Simulation summary

GaN (gallium nitride), point defect Wᵢ, charge +1, spin 1/2, about Cs symmetry, nucleus: Ga with 4 N at 1.89 to 1.98 Å and 1 W at 2.71 Å, 2.71 Å from the atom with the most spin by DD-PBE0 on HSE06 geometries (remark: the sign means little, as η is near 1) => ⁶⁹Ga quadrupole coupling constant -26.0 MHz